Calculations on atomic hydrogen (one atom) on free-standing pristine ML 1H-MoS2 with rev-vdW-DF2 on r2SCAN+rVV10 geometries (remark: r2SCAN+rVV10 missed the one such barrier measured; the atom probably desorbs more easily than it passes; partly strain, at r2SCAN+rVV10's lattice constant) yield an energy barrier for passing through the sheet from the landing site of 0.90 eV.

Calculations on isolated Ir atom on defective free-standing ML 1T-TiS2 (one V_S, upper S sublayer) with rev-vdW-DF2 on r2SCAN+rVV10 geometries (remark: not checked against measurements) yield a penetration barrier from above, relative to the landing site of 0.90 eV.

With r2SCAN+rVV10, we obtain for one Sc atom on free-standing monolayer 1H-WS2 with two neighbouring S vacancies in the upper face (remark: not checked against measurements) a penetration barrier from above, relative to the landing site of 5.25 eV and a through-layer migration barrier for an atom landing on the lower face, relative to its landing site of 3.15 eV.

Calculations on single Mn atom on suspended pristine single-layer h-BN, 2% biaxial tension applied with HSE06+rVV10 on r2SCAN+rVV10 geometries (remark: not checked against measurements) yield an energy barrier for passing through the monolayer from the landing site of 6.26 eV.

Calculations on one Se atom on a free-standing hexagonal BN monolayer with one N atom and its three nearest neighbours removed and each of the 6 pore-edge atoms saturated by one H with rev-vdW-DF2 on r2SCAN+rVV10 geometries (remark: r2SCAN+rVV10 missed the one such barrier measured; the atom probably desorbs more easily than it passes; partly strain, at r2SCAN+rVV10's lattice constant) yield an energy barrier for passing through the sheet from the landing site of 1.50 eV.

Calculations on one Hf atom on free-standing monolayer 1H-MoTe2 with one Te vacancy in the upper face with rev-vdW-DF2 on r2SCAN+rVV10 geometries (remark: not checked against measurements; assumes that the spin changes freely; leaving the opening costs more) yield a penetration barrier from above, relative to the landing site of 2.47 eV and a through-layer migration barrier for an atom landing on the lower face, relative to its landing site of 2.39 eV.

Calculations on one Zr atom on free-standing monolayer 1T-PtSe2 with two Se vacancies, one in each face and as close as they can be with r2SCAN+rVV10 (remark: not checked against measurements; may not be converged; assumes that the spin changes freely; leaving the opening costs more) yield an energy barrier for passing through the monolayer from the landing site of 0.86 eV.

With RPBE on r2SCAN+rVV10 geometries, we obtain for one Mg atom on suspended single-layer 1T-HfSe2 with a closest-spaced pair of V_Se, one per face (remark: not checked against measurements; the empty opening is metastable) an energy barrier for passing through the monolayer from the landing site of 1.26 eV.

Calculations on one H atom on suspended monolayer hexagonal BN with a tetravacancy of one B and its three bonded neighbours with r2SCAN+rVV10 (remark: r2SCAN+rVV10 missed the one such barrier measured; bonds of the sheet break open; only between two bound sites, not for getting free; leaving the opening costs more) yield an energy barrier for passing through the sheet from the landing site of 0.23 eV.

With rev-vdW-DF2 on r2SCAN+rVV10 geometries, we obtain for one Sr atom on unsupported monolayer h-BN with a hole formed by removing one N and its three neighbours, its 6 rim atoms each bonded to one H (remark: not checked against measurements) an energy barrier for passing through the monolayer from the landing site of 1.55 eV.

With r2SCAN+rVV10, we obtain for one N atom on a free-standing trigonal-prismatic (1H) MoS2 monolayer with one upper-plane S atom exchanged for O (remark: r2SCAN+rVV10 missed the one such barrier measured; the atom probably desorbs more easily than it passes) a barrier to pass through the sheet from where it lands, from above of 1.58 eV, an activation energy for crossing the sheet upward from its landing site of 1.56 eV and a barrier to pass through the sheet from its deepest site of 1.71 eV.

With RPBE-D3(0) on r2SCAN+rVV10 geometries, we obtain for one F atom on free-standing graphene with a trivacancy (remark: r2SCAN+rVV10 missed the one such barrier measured; only between two bound sites, not for getting free; leaving the opening costs more; partly strain, at r2SCAN+rVV10's lattice constant) an energy barrier for passing through the sheet from the landing site of 0.29 eV.